Computed values

We ran r²SCAN+rVV10 on Nb7S12 (C2/m) and found that its shear modulus is 32.5 GPa, its modulus of elasticity is 83.7 GPa, its Poisson ratio (ν) is 0.29, its ρ_calc is 4.80 g/cm3, its modulus of hydrostatic compression is 59.4 GPa and its elastic anisotropy index Aᵁ is 6.0. We ran DFT (r2SCAN) on Ag2Ba4Ga (R-3m, No. 166) and found that its shear modulus is 11.9 GPa, its modulus of elasticity is 29.9 GPa, its Poisson ratio (ν) is 0.25, its ρ_calc is 5.09 g/cm3, its modulus of hydrostatic compression is 20.1 GPa and its elastic anisotropy index Aᵁ is 0.21. We ran r²SCAN+rVV10 on Cl4InKPb (I4mm, No. 107) and found that its heat of formation is -1.46 eV per atom. We ran DFT (r2SCAN) on AgAs4La2Pd3 (P-4m2, No. 115) and found that its mean atomic volume is 20.2 Å³ per atom. We ran DFT (r2SCAN) on Ir4Si5 (P2_1/m, No. 11) and found that its average Bader charge of Ir is -1.67 e and its average Bader charge of Si is 1.33 e. When CoO4Rb2 (Pnma, No. 62) is calculated with r²SCAN+U, the mean atomic volume is 18.1 Å³ per atom. When Al6LaPt4 (P-6m2, No. 187) is calculated with DFT (r2SCAN), the heat of formation is -1.11 eV per atom. When NaCl-type thulium monosulphide is calculated with DFT (r2SCAN), the bare intraband plasma frequency ħω_p is 7.35 eV, the energy of the lowest plasmon mode is 3.28 eV, the transparency window width above the plasmon energy is 0.00 eV, the plasmonic FOM (−Re ε/Im ε) at 633 nm is 4.7, the solar absorptance αs (opaque) is 17 % and the T_lum (film thickness 10 nm) is 73 %. When Ga8In3 (Immm, No. 71) is calculated with DFT (r2SCAN), the bare intraband plasma frequency ħω_p is 6.82 eV, the smallest principal value of unscreened ħω_p is 5.58 eV, the energy of the lowest plasmon mode is 12.84 eV, the plasmonic FOM (−Re ε/Im ε) at 633 nm is 0.68, the solar absorptance αs (opaque) is 21 % and the T_lum (film thickness 10 nm) is 10 %. We ran DFT (r2SCAN) on CLaNi (P-1, No. 2) and found that its average Bader charge of La is 1.48 e, its average Bader charge of Ni is -0.60 e and its average Bader charge of C is -0.88 e. We ran DFT (r2SCAN) on Al4LaY5 (P4/mmm, No. 123) and found that its real relative permittivity (n² − k²) at 633 nm is -3.2 and its dielectric loss factor ε″ at 633 nm wavelength is 27. When Cs4O12Pu3Sr (Im-3m, No. 229) is calculated with r²SCAN shifted to the HSE06 gap, the refractive index in the long-wavelength limit is 2.31, the electronic part of the relative permittivity (εel) is 5.32, the 589 nm refractive index is 3.40, the direct-transition absorption onset at α = 1 × 10⁴ cm⁻¹ is 2.06 eV, the computed absorption edge offset above Eg is 0.21 eV and the direct-transition absorption onset at α = 10 × 10⁴ cm⁻¹ is 2.09 eV. We ran r²SCAN+U+rVV10 shifted to the HSE06 gap on MnAuBr6 (C2/m) and found that its computed absorption edge offset above Eg is 0.18 eV, its direct-transition absorption onset at α = 10 × 10⁴ cm⁻¹ is 1.66 eV and its ideal PCE at 0.5 μm absorber thickness (direct transitions only) is 27.6 %. We ran DFT (r2SCAN) on LaCu4Ga6 (P-6m2) and found that its bare intraband plasma frequency ħω_p is 4.96 eV, its smallest principal value of unscreened ħω_p is 4.63 eV, its energy of the lowest plasmon mode is 13.64 eV, its plasmonic FOM (−Re ε/Im ε) at 633 nm is 0.58, its solar absorptance αs (opaque) is 28 % and its T_lum (film thickness 10 nm) is 16 %. When Ba2CuHgO5Tl (I4mm, No. 107) is calculated with DFT (r2SCAN), the magnetic moment per atom is 0.00 Bohr magnetons per atom. We ran DFT (r2SCAN) on Mo5Nb6Rh (Immm, No. 71) and found that its interband ε2 at 0.5 eV is 123, its interband ε2 at 0.75 eV is 70, its interband ε2 at 1 eV is 48, its interband ε2 at 1.25 eV is 43, its interband ε2 at 1.5 eV is 43 and its interband ε2 at 2 eV is 30.